crystal & space group & experimental value & method & result \\
\hline
Rb$_{2}$Te & I4/mmm & Rb2Te (phase not stated): density = 3.62 g/cm³ (pycnometric) & PBE & volumetric mass density 3.73 g/cm^3; energy relative to competing phases 126 meV/atom; energy of cohesion 2.21 eV/atom \\
LuAlO3 & Imma & LuAlO3 (perovskite, Pnma): density = 8.34 g/cm³ (single crystal) & r2SCAN & volumetric mass density 8.34 g/cm^3; energy relative to competing phases 55 meV/atom; energy of cohesion 6.83 eV/atom \\
RbF·H$_{2}$O & Cmce & - & r²SCAN+rVV10 & volumetric mass density 3.16 g/cm^3; energy relative to competing phases 29 meV/atom; energy of cohesion 3.65 eV/atom \\
ordered VSe$_{0.25}$S$_{0.75}$ & P6$_{3}$/mmc & - & r2SCAN & volumetric mass density 4.77 g/cm^3; energy relative to competing phases 28 meV/atom; energy of cohesion 4.99 eV/atom \\
VS$_{4}$ & Cccm & VS4 (patronite, C2/c): density = 2.83 g/cm³ (calculated from X-ray cell) & r2SCAN & volumetric mass density 2.60 g/cm^3; energy of cohesion 3.94 eV/atom \\
CaY2Te4 & R-3m & - & r²SCAN+rVV10 & volumetric mass density 5.05 g/cm^3; energy of cohesion 4.69 eV/atom \\
MoCl$_{2}$ & C2/m & MoCl2 (Cmce): density = 3.714 g/cm³ (298 K) & r²SCAN+U+rVV10 & volumetric mass density 3.83 g/cm^3; energy relative to competing phases 140 meV/atom \\
LuOs$_{2}$Ge & Fm-3m & - & r2SCAN & volumetric mass density 16.44 g/cm^3; energy relative to competing phases 525 meV/atom; energy of cohesion 6.06 eV/atom; DOS at E$_{F}$ 0.84 per eV per atom \\